Calculated properties

[GGA-PBEsol] ZrNi2Sn [P63/mmc]: energy of formation = -0.6 eV/atom
[GGA-PBEsol] Co2NiIn2 [R3m]: energy of formation = 0.2 eV/atom
[rev-vdW-DF2] HfSnPt2Se8 [P2/m]: energy of formation = -0.6 eV/atom
[vdW-DF-cx] SrCuSe2 [Cmcm] (remark: doubtful: it includes the strain energy of another functional's geometry): energy of formation = -1.1 eV/atom
[SevenNet-0 (machine-learned potential)] VMn2Ge [P4/mmm] (remark: doubtful: it relaxed to a cell whose proportions differ from the given one's by over 8%): energy of formation = -0.2 eV/atom
[SevenNet-0 (machine-learned potential)] Al5GaPBi2Sb3 [Cm]: energy of formation = -0.1 eV/atom
[LDA] Ba3SnTe4 [Pmm2] (remark: doubtful: it includes the strain energy of another functional's geometry): energy of formation = -1.3 eV/atom
[PET-OMat-S (machine-learned potential)] Li2LuMnSe4 [P2/m]: energy of formation = -1.2 eV/atom
[rev-vdW-DF2] TiNb2MoS8 [Imm2]: energy of formation = -1.2 eV/atom
[GGA-PBEsol] Li3YAs2 [P-3m1]: energy of formation = -1.0 eV/atom
[HSE] NbRu2Fe [P4/mmm] (remark: doubtful: it includes the strain energy of another functional's geometry): energy of formation = -0.4 eV/atom
[r2SCAN+rVV10] WSn2 [Fddd]: energy of formation = 0.2 eV/atom
[PET-OMat-S (machine-learned potential)] In2Sn [Fm-3m]: energy of formation = 0.0 eV/atom
[r²SCAN] CdHfNbC [P2/m]: energy of formation = -0.5 eV/atom
[BEEF-vdW] ZnBi2Te [R3m]: energy of formation = -0.1 eV/atom
[HSE] Pt3Si [Pm-3m]: energy of formation = -0.4 eV/atom; vs measured: Pt3Si (phase not stated): formation enthalpy -211 kJ/mol (298 K)
[r²SCAN] WTaSi4C6 [P3m1]: energy of formation = 0.0 eV/atom
[vdW-DF3-opt2] Ag6ZnGa [P4/mmm]: energy of formation = 0.0 eV/atom
[HSE] PbZn2SnTe4 [Pmmm] (remark: doubtful: it includes the strain energy of another functional's geometry): energy of formation = -0.2 eV/atom
[PET-MAD-S 1.6 (machine-learned potential)] sodium hexafluorotitanate (Na2TiF6) [P-31m]: energy of formation = -3.5 eV/atom
[LDA] C7H5BrTe2 [P21] (remark: doubtful: it includes the strain energy of another functional's geometry): energy of formation = 0.2 eV/atom
[HSE] TaPt2Ni [I4/mmm]: energy of formation = -0.8 eV/atom
[SevenNet-l3i5 (machine-learned potential)] FeTl12 [Im-3]: energy of formation = 0.2 eV/atom
[HSE] VNiSi [P-62m] (remark: not the ground state): energy of formation = -0.7 eV/atom